## B at the Σ11 (332)[1-10] symmetric tilt grain boundary in bcc Mo, one segregated atom for every 0.93 nm² of boundary
r2SCAN results
remark: this method missed its lab check
ΔE_seg for the lowest-energy segregation site, bulk Mo interstitial reference (negative = attractive): -2.35 eV